Q: What does LAK ΔSCF on r2SCAN geometries give for the O atom (of those within 4 Å) whose 1s level changes most at an O vacancy holding one H (charge -1; with two electrons trapped on metals) in amorphous Ga-Zn-O with Ga:Zn = 1:1 (remark: not checked against measurements; a learned potential made the glass; most sites are probably less stable than at charge +1)?
A: The 1-standard-deviation spread of the O 1s XPS chemical shift over 6 sites is 0.62 eV.

Q: What does HSE06 ΔSCF on r2SCAN+rVV10 geometries give for a Si atom (in Cl4H2NSi2; bonded to N, Cl and Si, and to O of the surface) of the adsorbed product of the step O-Si(SiCl3)Cl2* + NH3 → O-Si(SiCl3)Cl(NH2)* + HCl (earlier: Si2Cl6 binds at O-H and loses Cl as HCl; SiCl3 = trichlorosilyl) on α-cristobalite SiO2(101) with 4.9 Q³ silanols/nm² (coverage 0.61 per nm²) (remark: not checked against measurements; the product may have lower forms)?
A: The BE(Si 2p3/2) − BE(Si 2p3/2, Si bonded to 3 Cl and Si in Si2Cl6 gas) is -1.03 eV.

Q: What does DD-r2SCAN give for Rh_{i} in monoclinic hafnia (net spin 1 μB at charge +4 and 0 μB at charge +3) (remark: an unsure charge correction; the host itself traps this carrier about as well)?
A: The (4+/3+) level relative to the valence band maximum is 0.58 eV and the (4+/3+) level's depth below the conduction band minimum is 6.00 eV.

Q: What does PBEsol ΔSCF on r2SCAN+rVV10 geometries give for a C atom (bonded to O and Ru, and to 2 Mo of the surface) of intact adsorbed tricarbonyl(2,3-dimethylbutadiene)ruthenium on Mo(110)-(2×1) with 0.5 ML of O in threefold hollow sites (coverage 0.89 per nm²) (remark: not checked against measurements; at best metastable, as a reacted form is lower)?
A: The C 1s XPS chemical shift vs. C bonded to O and Ru in the free Ru(dmbd)(CO)3 molecule, corrected by adding the bare surface's work function is -2.92 eV.

Task: estimate the ωB97M-V/SMD//B3LYP-D4 with 12 explicit outer waters plus a DLPNO-CCSD(T) correction found without them result for the aqueous equilibrium [Hf(H2O)8]⁴⁺ + F⁻ ⇌ [HfF(H2O)7]³⁺ + H2O (remark: the same calculation in ωB97M-V/SMD missed its lab check; the method's mean absolute error on like measurements is 2.3 log units).
Answer: decadic logarithm of the complexation constant at 25 °C 11.9

Task: estimate the r2SCAN+rVV10 result for a surface Ti atom (bonded to 6 O; 3.5 Å below the surface's top heavy atom; one of 4 alike) of hydroxylated tetragonal SrTiO3(001), SrO-ended, with 3.3 OH that bridge two Sr and 3.3 lattice OH per nm² (remark: the real surface's full reconstruction is left out; the surface is metastable, as it has a lower form).
Answer: length of the shortest titanium–oxygen bond 1.85 Å and longest Ti-O bond distance 2.02 Å

Q: What does hybrid DFT (HSE06) give for Cd_{C} in cubic diamond (carbon) (in its lowest form at each charge) (remark: it may have changed its form)?
A: The CTL (+1/0) from the valence band edge at +1% strain, [110] uniaxial loading, most favourable orientation is 1.437 eV.

Task: estimate the HISS result for an interstitial O2 molecule in a-InZnO with In:Zn = 1:1 (at a site beside a void where it rests at charge 0 as a triplet O2 molecule, with O bonded to Zn at 2.39 Å, and O bonded to Zn at 2.46 Å) (remark: a learned potential made the glass; not checked against measurements, and a related check on crystals missed; one site in one model; includes a lasting rearrangement of the glass).
Answer: correlation energy U 0.62 eV